First-principles data

[LAK on r2SCAN geometries] low-density non-crystalline InGaZnO4 (mass density 4.75 g/cm³), O atom (bonded to 1 In and 2 Zn at 1.85 to 2.08 Å), defect-free, quenched sample 2 (remark: such values missed their lab check; a learned potential made the glass): ¹⁷O quadrupole coupling constant (C_Q) = 5.24 MHz